DFT results

transition-state theory on optB88-vdW//r²SCAN+rVV10 (no better than guessing on published processes) gives the initial uptake of B2H6 with no inhibitor on bare Si0.5Ge0.5(100), with buckled dimers (p(2×2)) versus amorphous SiO2 with 4.1 OH per nm² (precursor supplied at 10 Pa) (remark: r2SCAN+rVV10 missed its lab check on sticking probabilities; first steps on ideal surfaces, not a film's selectivity; one patch of a glass that a learned potential made; the limits are for a further step that takes 1 s or no time; the slab has a lower form; this approach missed its lab check on selectivity; uptake on bare SiGe may be too low) a lower bound on log₁₀ of the uptake rate on bare SiGe relative to that on SiO₂ (T = 400 °C) of -0.1, a lower bound on log₁₀ of the uptake rate on bare SiGe relative to that on SiO₂ (T = 500 °C) of -1.7, a lower bound on log₁₀ of the uptake rate on bare SiGe relative to that on SiO₂ (T = 600 °C) of -2.9, an upper bound on log₁₀[r_uptake(bare SiGe)/r_uptake(SiO₂)] at T = 400 °C of 4.8, an upper bound on log₁₀[r_uptake(bare SiGe)/r_uptake(SiO₂)] at T = 500 °C of 4.2 and an upper bound on log₁₀[r_uptake(bare SiGe)/r_uptake(SiO₂)] at T = 600 °C of 3.7.